We ran HSE06 on r²SCAN geometries on 4H-SiC (P63mc) with Mg on 1.56% of the Si sites (7.6×10²⁰ cm⁻³) (periodic array of neutral dopants, site beside 4 C (quasi-cubic), at the undoped r2SCAN lattice, site symmetry 3m, no spin-orbit coupling) (remark: not checked against measurements; another form is close in energy, and other methods may prefer it) and found that its proportion of the CBM wavefunction residing on Mg is 0.3 % and its CBM exchange splitting ΔE_ex (minority − majority) is 0.004 eV.